Computed values

Within PBE+D3(BJ), ordered InSb0.5P0.5 (space group P4mm) is found to have a formation energy of 0.10 eV/atom. Within rev-vdW-DF2, PbO-type FeTe is found to have a formation energy of -0.04 eV/atom. AlGaNP (space group P3m1) was studied in r2SCAN, where its formation energy equals -0.58 eV/atom. Ag2In (space group Amm2) was studied in vdW-DF, where its formation energy equals 0.03 eV/atom. In2Ga3AlP6 (space group Cm) was studied in r2SCAN, where its formation energy equals -0.20 eV/atom. Mn3NiN (space group P-4m2) was studied in PBEsol, where its formation energy equals -0.27 eV/atom. Within PBEsol, Cu2S4TiZn (space group Pmn21) is found to have a formation energy of -0.77 eV/atom. GeMgO3 (space group R3m) was studied in LDA, where its formation energy equals -1.96 eV/atom. In experiments on GeMgO3 (phase not stated), the formation enthalpy is -1208.3 kJ/mol (298 K). Al2C4Ti3W3 (space group P3m1) was studied in PET-OMAD-S (machine-learned potential), where its formation energy equals -0.55 eV/atom. Al23BGd6 (space group I4/mmm) was studied in PBE+U, where its formation energy equals -0.25 eV/atom. Na3PAs2I2 (space group Fmm2) was studied in PET-OMAD-S (machine-learned potential), where its formation energy equals -0.47 eV/atom. Within LAK, NaCuVO4 (space group Cmcm) (remark: doubtful: it includes the strain energy of another functional's geometry) is found to have a formation energy of -2.10 eV/atom.